Within r2SCAN+rVV10, a shorted capacitor of polar (Pca21) Hf0.5Zr0.5O2 (001) between HfN(001) electrodes (8 cation planes thick, ordered alloy, rock-salt HfN strained to fit the film, abrupt single-domain model, polarization counted from cubic fluorite, at the interface that the polarization points toward) (remark: not checked against measurements; the film became distorted at an interface) is found to have an interfacial O–Hf contact density (O in the film, Hf in the electrode) of 7.6 per nm², a shortest contact distance between film O and electrode Hf atoms of 2.08 angstrom, an interatomic distance averaged over O(film)···Hf(electrode) contacts of 2.10 angstrom, an interfacial Zr–N contact density (Zr in the film, N in the electrode) of 3.8 per nm², a shortest contact distance between film Zr and electrode N atoms of 2.39 angstrom and an interatomic distance averaged over Zr(film)···N(electrode) contacts of 2.53 angstrom.